Computed values

Compound, System, Theory, Remark, Result
"thermal AB-cycle ALD of HfN (A = HfCl4, B = N2H4) on Hf/N-terminated HfN(100)", "doses: 10 Pa for 2 s then 100 Pa for 10 s, with 5 s purges", a mean-field microkinetic model on rev-vdW-DF2 (worse than guessing on published processes), "this model missed its lab check; the model lacks some of a nitride's states, so a lack of growth may be false; saturation is unsure, as dense layers rebuild the surface; no growth of HfN; that may be false, as this functional puts deposition too far uphill", net per-cycle Hf growth at 100 °C 0.00 atoms/nm²; net per-cycle N growth at 100 °C 0.00 atoms/nm²; net per-cycle Hf growth at 200 °C 0.00 atoms/nm²; net per-cycle N growth at 200 °C 0.00 atoms/nm²; net per-cycle Hf growth at 300 °C 0.00 atoms/nm²; net per-cycle N growth at 300 °C 0.00 atoms/nm²
"thermal ALD of HfSi on Si-terminated HfSi(210) (axes b < c < a) from Hf(N(CH3)2)3Cp, then SiCl4, then H2", "doses: 10 Pa for 2 s then 100 Pa for 10 s then 100 Pa for 10 s, with 5 s purges", a mean-field microkinetic model on r2SCAN+rVV10//rev-vdW-DF2 (worse than guessing on published processes), "this model missed its lab check; the model has no sink for the precursor's carbon, so any that stays limits growth; some by-products' volatility is assumed; no growth of HfSi, with solid Si3N4 favoured; that may be false, as this functional puts deposition too far uphill", net per-cycle Hf growth at 300 °C 0.00 atoms/nm²; net per-cycle Si growth at 300 °C 0.00 atoms/nm²